{"compound": "rhombohedral silver trifluoride", "space_group": "R-3c", "system": "lattice fixed to that of CuF3", "method": "DFT (r2SCAN)", "mean distance to the nearest neighbour [Å]": 2.019, "mean distance from the Ag site to its 6 nearest neighbours [Å]": 2.019}
{"compound": "tetragonal Sc2TiGa", "space_group": "P4/mmm", "method": "hybrid DFT (HSE06)", "remark": "without LO-TO splitting", "top optical phonon [cm⁻¹]": 242}
{"compound": "orthorhombic SnSi3", "space_group": "Cmcm", "system": "-2.25% biaxial strain in (100), no Poisson relaxation", "method": "DFT (r2SCAN)", "density of states within about 0.2 eV of the Fermi level [states/eV per atom]": 0.144, "mean in-plane stress, positive in tension [GPa]": -4.011}
{"compound": "hexagonal BaPdO3", "space_group": "P63/mmc", "method": "PBEsol+U", "remark": "doubtful: the cell is unstable against strain in DFT", "elastic constant C11 [GPa]": 144.8, "elastic constant C12 [GPa]": 56.59, "elastic constant C13 [GPa]": 36.93, "elastic constant C33 [GPa]": 210.8, "elastic constant C44 [GPa]": -17.20}
{"compound": "trigonal VTa4TiC6", "space_group": "P-3m1", "method": "hybrid DFT (HSE06)", "theoretical band gap [eV]": 0.00}
{"compound": "orthorhombic Ag2CdSiSe4", "space_group": "Pmn21", "method": "DFT (r2SCAN)", "theoretical band gap [eV]": 0.89}
{"compound": "cubic lithium rubidium sulfate", "space_group": "F-43m", "system": "lattice fixed to that of CsLiSO4", "method": "B1WC", "theoretical smallest direct gap [eV]": 6.620}
{"compound": "In3AlAsSb3", "space_group": "P3m1", "method": "DFT (PBEsol)", "energy of formation [eV per atom]": -0.09}
{"compound": "TiRuTe", "space_group": "F-43m", "method": "DFT (PBEsol)", "static permittivity": 31.1}
{"compound": "monoclinic HgCPN", "space_group": "P21/m", "method": "rVV10", "volume [Å³ per atom]": 20.9}
{"compound": "rhombohedral Hg7S4Se3", "space_group": "R3m", "method": "DFT (LDA)", "energy of formation [eV per atom]": -0.23}
{"compound": "Ni2AuZn3", "space_group": "P4/mmm", "system": "on the lattice of Ni2AuCu3", "method": "HISS", "remark": "without LO-TO splitting", "top optical phonon [cm⁻¹]": 255}
{"compound": "HfZr3In2", "space_group": "P-3m1", "method": "hybrid DFT (HSE06)", "density of states within about 0.4 eV of the Fermi level [states/eV per atom]": 0.766, "shear modulus (Hill average) [GPa]": 52.60, "Young's modulus (Hill average) [GPa]": 135.6, "highest zone-centre vibration of the computed cell [cm⁻¹]": 211.5, "energy of mixing from Zr2In and Hf2In in the P63/mmc structure [meV/atom]": -0.918, "Poisson's ratio (Hill average)": 0.289}
{"compound": "trigonal MgCdSTe", "space_group": "P3m1", "system": "[0001] axis strained uniaxially by +0.5%", "method": "hybrid DFT (HSE06)", "mean transverse strain [%]": -0.152}
{"compound": "Sc2AlN3", "space_group": "Immm", "system": "-1% uniaxial strain along [001]", "method": "DFT (PBEsol)", "volume [Å³ per atom]": 10.3}
{"compound": "tetragonal Sr2GaNbO6", "space_group": "I4/m", "method": "PET-OMAD-S (machine-learned potential)", "remark": "doubtful: the cell is unstable against strain in DFT", "shear modulus (Hill average) [GPa]": 66.12, "Young's modulus (Hill average) [GPa]": 174.8, "elastic constant C11 [GPa]": 272.7, "elastic constant C12 [GPa]": 86.95, "elastic constant C13 [GPa]": 119.5, "elastic constant C33 [GPa]": 282.2}